Within r²SCAN, vacancy-assisted diffusion of substitutional boron on silicon sites in c-elemental silicon (path: the lowest for long-range travel, charge -1) (remark: a rival form or path lies close; this method missed its lab check) is found to have a migration volume (positive if pressure raises the barrier) of -10.0 Å³, a strain derivative of the migration barrier for biaxial strain in the (001) plane (tensile positive), minimum over orientations of 67 meV/%, a dE_m/dε for in-plane biaxial strain, (001) plane (ε > 0 in tension, max. over orientations) of 95 meV/%, a (∂Em/∂ε)_min over orientations, uniaxial stress along [110], tension positive of -88 meV/% and a (∂Em/∂ε)_max over orientations, uniaxial stress along [110], tension positive of 178 meV/%.
a regular Ga-O bond near the interface of amorphous HfO2 on amorphous InGaZnO4 (1.4 Å into the amorphous InGaZnO4 from interface 1, total charge 0, reaction: among the atoms of Ga-O + H2, a step that breaks Ga-H, Ga-H and O-H and forms Ga-H, Ga-H and O-H) was studied in r2SCAN+rVV10 (remark: one path at one site in one model; not checked against measurements), where its energy of the initial state with respect to the neutral site plus free H2 equals 0.92 eV and its EFS relative to neutral site + H2(g) equals 0.51 eV.
CH2N* dissociation to CH2* + N* at the (111) surface of rhodium was studied in RPBE//rev-vdW-DF2 (remark: not checked against measurements), where its ΔE_rxn (species adsorbed separately) equals 0.08 eV.
Within r2SCAN ΔSCF on r2SCAN+rVV10 geometries, a C atom (in C2H5N; bonded to 3 H and N) of the adsorbed product of the step NMe2* → MeN=CH2* + H* (earlier: NMe2 is adsorbed alone) on clean Mo(110) surface (at a coverage of 0.89/nm²) (remark: not checked against measurements; the product may have lower forms) is found to have a core-level C 1s binding-energy shift (relative to C bonded to 3 H and N in gaseous HNMe2, after adding the adsorbate-free surface's work function) of -1.34 eV, an initial-state part of the C 1s shift (relative to C bonded to 3 H and N in gaseous HNMe2, after adding the adsorbate-free surface's work function) of 1.25 eV and a final-state (screening) part of the C 1s shift (relative to C bonded to 3 H and N in gaseous HNMe2, after adding the adsorbate-free surface's work function) of -2.59 eV.
An ordered monolayer of the phosphonic acid C8H19O3P (R-PO(OH)2 → RPO3H* + ½ H2, R = octyl) on bare Ir(111) surface (5.24 × 10¹⁴ molecules/cm², 1 per cell) was studied in rev-vdW-DF2 (remark: this kind of calculation missed its lab check; such changes were mostly too negative), where its overlayer-induced change in work function ΔW equals -2.76 eV.
Within r²SCAN, silicon-site cobalt in orthorhombic titanium monosilicide in Pnma, No. 62 (remark: it's magnetic in only some functionals) is found to have a relaxation volume in a 192-site supercell of 0.0 Å³, a d_min(defect–Si) of 2.31 Å, a distance of the Co defect atom from the centre of its site of 0.09 Å, a QTAIM charge of the Co defect atom of -1.32 e and a μ_Co of the defect atom (local, > 0 if aligned with the cell moment) of 1.05 μB.
Hydrogen at an interstitial site in orthorhombic silicon carbodiimide nitride in Aea2, No. 41 (Δμi = 0 for all elements, relative to the elemental phases) was studied in HSE (remark: a lower state may be missing; not checked against measurements), where its energy of defect formation with the Fermi level at the gap centre equals 1.00 eV, its lowest-formation-energy charge state at midgap equals -1 e, its energy of formation for net charge +1 with the electron chemical potential at the VBM equals -1.71 eV and its energy of formation for net charge -1 with the electron chemical potential at the VBM equals 3.91 eV.
V_O + H near the interface of a-Al2O3 on a-InGaZn4O7 (in the amorphous InGaZn4O7, 6.4 Å away from interface 1) was studied in r²SCAN (remark: one site in one model; a metastable level in HSE06; the glass itself may hold the carrier; the passivant doesn't stay bonded at the defect; includes a wider rearrangement of the stack; the same calculation in HSE06 missed its lab check), where its thermodynamic transition level ε(+2/+1) relative to the valence band maximum of amorphous InGaZn4O7 equals 0.85 eV.
Within LAK on r2SCAN geometries, an O atom (bonded to 3 Ga; 3.90 Å from the defect) at interstitial H (charge +1; as a hydroxyl; nearest metals Ga at 2.5 Å, Zn at 2.6 Å, Ga at 2.8 Å, Ga at 3.4 Å and Zn at 3.5 Å) in amorphous GaZnO_x (Ga/Zn = 5/1) (remark: such values missed their lab check; a learned potential made the glass; includes a lasting rearrangement of the glass) is found to have a C_Q(¹⁷O) of 5.43 MHz.
Within LAK ΔSCF on r2SCAN geometries, a Ga atom (neighbours O at 1.83, 1.87, 1.89 and 1.91 Å; nearest metal In at 2.79 Å; 3.52 Å from the defect) at interstitial H (charge +1; as a hydroxyl; nearest metals In at 2.7 Å, Zn at 2.8 Å, In at 2.8 Å, In at 3.1 Å and In at 3.1 Å) in melt-quenched amorphous InGaZnO4 (quench rate 270 K/ps) (remark: not checked against measurements; a learned potential made the glass; includes a lasting rearrangement of the glass; without the cell's charged background, about 0.2 eV higher per unit of positive charge) is found to have a Ga 2p chemical shift in binding energy, referenced to the average of all Ga sites in the defect-free film of 0.62 eV.
CH3CH(CH3)CH2C(CH3)CH3* dissociation to CH3CH(CH3)CHC(CH3)CH3* + H* at the (0001) surface of ruthenium was studied in r2SCAN+rVV10//rev-vdW-DF2 (remark: not checked against measurements), where its ΔE_rxn (species adsorbed separately) equals -0.66 eV.
Within rev-vdW-DF2, the decomposition of surface-bound Mo(PF3)5 to surface-bound Mo(PF3)4 and PF3 on silicon-terminated tetragonal MoSi2(112) (remark: this method puts whole depositions too far uphill; the surface itself rearranges) is found to have a ΔE_rxn (species adsorbed separately) of -0.02 eV.
the reaction SiCl2F* → SiCl2* + F* on Si-terminated C49-TiSi2(021) (axes a < c < b) was studied in harmonic transition-state theory on optB88-vdW//rev-vdW-DF2 (remark: the same calculation in rev-vdW-DF2 missed its lab check on barriers), where its log10(k1/s⁻¹), forward step, T = 200 °C equals 4.0, its log10(k1/s⁻¹), forward step, T = 300 °C equals 5.6, its log10(k1/s⁻¹), forward step, T = 400 °C equals 6.7 and its log10 of the site-normalized backward rate constant in s⁻¹ at unit coverages, 300 °C equals 5.9.
the gas-phase reaction MoF6 + cyclo[NHSiH2NHSiH2] → Mo(NHSiH2NHSiH2F)F5 (second reactant: a molecular model of a silazane ring of two Si; surface modeled: silicon nitride) was studied in PBE0-D3(BJ)//ωB97X-D3(BJ) (remark: not checked against measurements; a structure keeps a stray imaginary mode), where its ΔH‡ (298 K, singlet path, vs. separated reactants) equals -15.2 kJ/mol.
interstitial molecular O2 in amorphous gallium zinc oxide (Ga:Zn = 1:5) (adjacent to a void, where the 0 charge state is a spin-triplet O2 molecule with one O coordinated to Zn at 2.49 Å and the other to no cation, EF at the conduction band edge, with respect to gaseous O2) was studied in r²SCAN (remark: a learned potential made the glass; not checked against measurements, and a related check on crystals missed; without dispersion; one site in one model), where its ΔEf (charge 0) equals 0.10 eV, its ΔEf (charge -1) equals -0.17 eV and its ΔEf (charge -2) equals -0.36 eV.
Within RPBE on rescaled r2SCAN geometries, a free-standing 2.32 nm thick (100) film of Cu in Fm-3m (13 atomic layers) is found to have a N(EF) of 0.309 states/(eV atom).